- Ni2W(CN)8 in I4/mcm, No. 140: DFT-r2SCAN energy above the convex hull 420 meV atom⁻¹, energy of cohesion 5.79 eV/atom, mass per unit volume 2.27 g/cm3, heat of formation with spin-orbit effects included 0.344 eV/atom
- RuOBrCl in Imm2, No. 44: r²SCAN+rVV10 shifted to the HSE06 gap direct absorption onset at α = 10 μm⁻¹ 2.02 eV, ideal solar conversion efficiency of a 0.5 micron thick PV cell without phonon-assisted absorption 23.2 %
- NbW8 in I4/mmm, No. 139: DFT-r2SCAN cell volume per atom 16.1 Å³ per atom
- YbOs2Al10 in Cmcm, No. 63: DFT-r2SCAN Al 3p electron count per atom (filled states) 2.1, centroid of the occupied Al 3p PDOS (EF = 0) -4.05 eV
- Ag2IrCl2F4 in P-1, No. 2: DFT-HSE06 calculated Eg (direct) 1.68 eV
- Zr5Ge3N in P6_3/mcm, No. 193: DFT-r2SCAN (remark: metallic, and in good metals electrons carry most of the heat) electronic heat conductivity λe at 300 K by the Wiedemann–Franz–Lorenz law 11 W m-1 K-1, bulk-to-shear modulus ratio 1.53, longitudinal elastic wave velocity (vl) 6.24 km s⁻¹, transverse sound velocity 3.69 km s⁻¹, average sound velocity 4.08 km s⁻¹, θD 469 K, κL,min 1.1 W m-1 K-1
- Pt6Zn5Al in Immm, No. 71: DFT-r2SCAN 5d-projected local density of states at the Fermi level per eV per platinum atom 0.12, 3d-projected local density of states at the Fermi level per eV per zinc atom 0.007, 3p-projected local density of states at the Fermi level per eV per aluminum atom 0.23
- TlUH2Br8 in P-1, No. 2: r²SCAN+rVV10 elastic constant C44 7.4 GPa, elastic constant C55 4.1 GPa, elastic constant C66 6.1 GPa, elastic constant C14 0.6 GPa, elastic constant C15 2.2 GPa, elastic constant C16 2.3 GPa
- Mg12AgIn3 in P4/mmm: DFT-r2SCAN CIE 1976 lightness 93, redness (a*) 3, CIE b* 0.00, colour coordinate C* (CIELAB) 3
- TiCu2Au2 in C2/m, No. 12: DFT-r2SCAN average interband ε₂ between 800 and 2500 nm 31
- Ti2MnPt2CuAl2 in P-4m2, No. 115: DFT-r2SCAN elastic shear modulus 49.4 GPa, Young's modulus (Y) 134 GPa, Poisson's ratio σ 0.36, mass per unit volume 9.44 g/cm3, hydrostatic bulk modulus 160 GPa, Ranganathan–Ostoja-Starzewski anisotropy index 3.2
- Sn7F16 in C2/c, 119Sn Mössbauer spectrum: r²SCAN+rVV10 average Mössbauer isomer shift (IS) referenced to CaSnO3 or SnO2 3.13 mm/s